formula  space group  theory  formation enthalpy [eV/atom]
ordered Sc<sub>0.5</sub>Al<sub>0.5</sub>N  P3m1  revTPSS  -1.4
MgLi<sub>2</sub>O<sub>2</sub>  P-3m1  MACE-MPA-0+D3(BJ) (machine-learned potential)  -2.4
epsilon-trinickel nitride  -  r2SCAN meta-GGA  0.0
CaNiCl<sub>3</sub>  Pm-3m  MACE-MPA-0 (machine-learned potential)  -1.3